Computed values

crystal & symmetry & system & functional & remark & result \\
\hline
zinc-blende InP & F$\bar{4}$3m & Na on the In site, q = -2, defect density 1×10²⁰ cm⁻³, without phonon-carrier scattering & PBEsol (partly with r2SCAN force constants) + T-matrix and Boltzmann transport & the same calculation in r2SCAN missed its lab check on dopants that give free carriers & mean phonon-defect scattering rate at 0.5 THz (mass perturbation only) 0.036 ns⁻¹; mean phonon-defect scattering rate at 1 THz (mass perturbation only) 0.67 ns⁻¹; mean phonon-defect scattering rate at 1.5 THz (mass perturbation only) 4.9 ns⁻¹; mean phonon-defect scattering rate at 2 THz (mass perturbation only) 26 ns⁻¹; mean phonon-defect scattering rate at 3 THz (mass perturbation only) 140 ns⁻¹ \\
the gas-phase dissociation WO2Br⁺ → WOBr⁺ + O & - & - & ωB97M-V//ωB97X-D3(BJ) & not checked against measurements & energy of dissociation at 0 K 5.95 eV \\
gas-phase dissociative electron attachment e⁻ + ZnMe(NHtBu) → Zn(NHtBu) + CH3⁻ & - & - & ωB97M-V//ωB97X-D3(BJ) & not checked against measurements & thermodynamic energy threshold E$_{thr}$ at 0 K 3.24 eV \\
zircon-type HfO$_{4}$Si & - & Si vacancy, energetically preferred configuration in each charge state & r²SCAN & a doubtful state; not checked against measurements & minimum eigenvalue of the elastic dipole tensor P(q = -4), electron chemical potential at the VBM (positive for a defect that expands the host) 6.0 eV; middle eigenvalue of the elastic dipole tensor, charge state -4, E$_{F}$ at the valence band maximum (positive for lattice expansion) 7.0 eV; maximum eigenvalue of the elastic dipole tensor P$_{ij}$ for q = -4 and E$_{F}$ = E$_{VBM}$ (positive = expansive) 21.0 eV \\
non-crystalline In–Ga–Zn oxide with [In]:[Ga]:[Zn] = 5:1:6 & - & O atom (bonded to 3 In and 1 Zn at 2.06 to 2.27 Å), undefected host, quenched structure no. 1 & HSE06 on r2SCAN geometries & such values missed their lab check; a learned potential made the glass & electric quadrupole coupling constant C_Q of the O-17 nucleus -1.23 MHz \\
OH-terminated amorphous HfO$_{2}$ (6.7 OH nm⁻²) & - & reaction O-H* + SiMe3(NHSiMe3) → O-SiMe3* + SiMe3(NH2) (SiMe3(NHSiMe3) = hexamethyldisilazane), surface cell area 1.19 nm², p = 10 Pa & transition-state theory on r2SCAN+rVV10 & this method missed its lab check on sticking probabilities; a lower path may exist; one patch of a glass that a learned potential made & activation energy for reaction out of the adsorbed state from the Arrhenius equation at 250 °C 1.04 eV; log10 of the prefactor of the reaction from the adsorbed state in s⁻¹ at 250 °C 11.5; base-10 logarithm of the unimolecular rate constant from the adsorbed state in s⁻¹ at 250 °C 1.5; lg(k$_{rev}$/s⁻¹), T = 250 °C -2.3; decadic logarithm of the reaction probability per incident molecule at 250 °C -7.8 \\
non-crystalline In–Ga–Zn oxide with [In]:[Ga]:[Zn] = 3:1:1 & - & O atom (bonded to 3 In and 1 Zn; 3.75 Å from the defect) at an O vacancy (charge 0; the missing O was bonded to 3 In and 1 Ga; nearest metals In at 2.1 Å, In at 2.1 Å, Ga at 2.2 Å, In at 2.4 Å and In at 2.6 Å) & r²SCAN & such values missed their lab check; a learned potential made the glass; it may ionize in a larger cell & electric quadrupole coupling constant C_Q of the O-17 nucleus 2.30 MHz; η$_{Q}$ 0.73 \\
gas-phase dissociative electron attachment e⁻ + GeH3(NHMe) → GeH3 + NHMe⁻ & - & - & B2GP-PLYP-D3(BJ)//ωB97X-D3(BJ) & not checked against measurements & thermodynamic energy threshold E$_{thr}$ at 0 K 2.93 eV \\